Calculated properties

lanthanum oxide (P6/mmm), +1% biaxial strain in the (0001) plane | DFT-PBEsol | energy relative to the unstrained cell 2.121 meV/atom | mean in-plane stress, positive in tension 1.676 GPa